Calculated properties

crystal & symmetry & case & theory & remark & result \\
\hline
magnesium polonide & No. 194 & temperature: 300 & r2SCAN+rVV10 & - & r2SCAN BTE lattice thermal conductivity along c at 300 K 1.79 W m-1 K-1 \\
sodium zinc indium telluride (NaZn2InTe4) & No. 31 & - & r2SCAN meta-GGA & - & magnetization M 0.00 Bohr magnetons per atom \\
HfNbC2 & R-3m & - & r2SCAN meta-GGA & - & calculated band gap 0.00 eV \\
IrAc4CTeI & No. 156 & - & r2SCAN meta-GGA & - & ΔE_f -1.03 eV/atom \\
Ba3PbRuO6 & R-3c & - & r2SCAN meta-GGA & - & cell volume per atom 16.9 Å³/atom \\
zirconium(IV) selenide & No. 227 & - & r2SCAN+rVV10 & - & modulus of rigidity 26 GPa; Young's modulus 66 GPa \\
molybdenum technetium germanide (Mo2Tc5Ge2) & No. 139 & - & r2SCAN meta-GGA & - & magnetization M 0.00 Bohr magnetons per atom \\
Be-Al compound BeAl4 & No. 87 & spin-orbit: if heavy & isotropic Eliashberg theory in r2SCAN & - & T_c (isotropic Migdal–Eliashberg) 3.3 K \\
molybdenum boride (Mo3B2) & No. 127 & (1 1 0) face & r2SCAN meta-GGA & - & E_surf 3.20 J m⁻² \\
SrGe2O5 & No. 62 & - & r2SCAN meta-GGA & - & magnetization M 0.00 Bohr magnetons per atom \\
Ba3Pt4As4 & Immm & (013) surface & r2SCAN meta-GGA & - & work function Φ 2.65 eV \\
rubidium mercury germanide (Rb2HgGe) & No. 12 & - & r2SCAN+rVV10 & - & cell volume per atom 38.6 Å³/atom \\
magnesium beryllium telluride (MgBe3Te4) & No. 115 & - & r2SCAN+rVV10 & - & calculated smallest direct band-gap energy E_g,dir 2.33 eV \\
lanthanum strontium aluminate & No. 14 & - & HSE06 hybrid DFT & - & calculated band gap 6.00 eV \\
sodium yttrium tin sulfide (NaYSnS4) & No. 13 & - & HSEsol & without LO-TO splitting & highest optical phonon frequency at Γ 316 1/cm \\
arsenopyrite-type OsAsS & - & - & r2SCAN+rVV10 & - & modulus of rigidity 121 GPa; Young's modulus 295 GPa \\
Pt5Al2O4 & P-3m1 & - & r2SCAN meta-GGA & - & magnetization M 0.00 Bohr magnetons per atom \\
Sr8Ni7H24 & Pm-3m & wavelength: 555, thickness: 200 & PBEsol, from the optical spectrum & - & intraband plasma frequency 3.62 eV \\
NbTlI3Br3 (10-10) & No. 146 & - & r2SCAN+rVV10 & - & E_surf 0.19 J m⁻² \\
tetragonal SiS2 & I-42d & - & an optimally tuned hybrid (PBE-based) & - & excess of the minimum direct energy gap over E_g as predicted by the optimally tuned hybrid 0.12 eV; tuned fraction of short-range exact exchange 32.6 %; spatial spread of the Wannier orbital on which the hybrid functional is tuned 1.86 Å² \\
RbCu2VTe4 & Ama2 & temperature: 600, bands: hse06, doping: 19 & Boltzmann transport at a constant relaxation time (r2SCAN's bands fitted to HSE06's, with spin-orbit coupling) & - & thermopower at 600 K for 10¹⁹ cm⁻³ hole doping within the constant scattering time approximation 415 μV/K; conductivity effective mass m*_c for 10¹⁹ cm⁻³ p-type doping at 600 K 0.92 m_e; Fermi surface complexity factor at a hole concentration of 10¹⁹ cm⁻³ and 600 K 1.6; maximum p-type power factor at 600 K (τ = 10 fs) 17.6 μW/(cm K²); best-axis power factor S²σ at optimal hole doping at 600 K for a relaxation time of 10 fs 25.7 μW/(cm K²); thermoelectric power factor (PF) anisotropy ratio, best/worst axis, with hole doping optimised for the best axis (T = 600 K) 2.2 \\
ordered GeSe0.5S0.5 & No. 26 & - & AMSET (r2SCAN's bands fitted to HSE06's, with spin-orbit coupling) & - & ratio of POP to total scattering rate for electrons in the pristine crystal at T = 300 K 82 %; AMSET n-type PF_best/PF_worst at 300 K and the optimal doping for the best axis 5.1; AMSET power factor at 300 K and optimal electron doping along the most favourable axis 42.3 μW/(cm K²); electrical conductivity at an electron concentration of 10¹⁹ cm⁻³ and 300 K (AMSET) 299 S/cm; AMSET-calculated mobility at 300 K for an electron concentration of 10¹⁹ cm⁻³ 187 cm²/Vs \\
W15Te6Se10S14 & P3 & - & r2SCAN with independent particles and HSE06's gap, where absorption reaches 1 per μm & - & photon energy at which the absorption coefficient reaches 1 μm⁻¹ 1.14 eV \\
calcium magnesium phosphide (CaMg2P2) & No. 62 & - & r2SCAN meta-GGA & - & cell volume per atom 22.2 Å³/atom \\
KBaTiTaO6 & R3m & - & r2SCAN meta-GGA & - & maximum thickness-extensional electromechanical coupling k_t² 51.8 %; piezoelectric coefficient e_33 along the direction of its maximum 9.95 C/m2; highest e31,f of a substrate-clamped film 20.53 C/m2; maximum longitudinal piezoelectric voltage coefficient 82.9 mV m/N; maximum energy harvesting figure of merit e31,f²/ε 140.6 GPa; hydrostatic piezoelectric charge coefficient 30.4 pC/N \\
silver magnesium aluminum telluride (AgMg2AlTe4) & No. 121 & - & HSE06 hybrid DFT & - & calculated band gap 2.64 eV \\
Be2NOF5 & P212121 & (100) surface & r2SCAN+rVV10 & - & E_surf 0.25 J m⁻² \\
caesium lead fluoride & No. 161 & - & r2SCAN with spin-orbit coupling & - & CBM spin splitting (r2SCAN) 334 meV; r²SCAN linear spin-splitting constant α_CBM 1.53 eV Å; proportion of Rashba-type spin texture at the CB edge calculated with r²SCAN 100 %; single-axis share of the spin texture at the conduction band minimum in r²SCAN 50 %; r2SCAN overall share of conduction-band-edge spins along a single axis 50 %; r2SCAN VBM valley splitting 0.000 meV \\
osmium tungsten telluride (OsW2Te4) & No. 2 & - & r2SCAN meta-GGA & - & ΔE_f -0.15 eV/atom \\
scandium titanium nitride (ScTiN2) & No. 123 & - & r2SCAN meta-GGA & - & ρ 4.83 g/cm^3; energy above the convex hull of competing phases 38 meV atom⁻¹; DOS(E_F) 0.28 per eV per atom \\
manganese gallium vanadium oxide (MnGaV2O8) & No. 2 & - & r2SCAN+U & - & highest magnetic moment on any atom 3.27 μB; μ_0M_s 0.00 T; energy of the lowest non-ferromagnetic order relative to the ferromagnetic state -5 meV per magnetic atom \\
zinc beryllium oxide (ZnBe2O3) & No. 119 & temperature: 300 & Boltzmann equation in r2SCAN & - & κ_l,avg at T = 300 K (r²SCAN) 46.6 W m-1 K-1; smallest principal value of the lattice thermal conductivity tensor at 300 K from the Boltzmann transport equation with r²SCAN 27.35 W m-1 K-1; r2SCAN Boltzmann-transport lattice thermal conductivity anisotropy (highest/lowest direction) at 300 K 2.05; mean phonon Γ/ω at 300 K (r2SCAN BTE) 0.62 %; off-diagonal share of the lattice thermal conductivity at 300 K from r2SCAN Boltzmann transport 0.41 % \\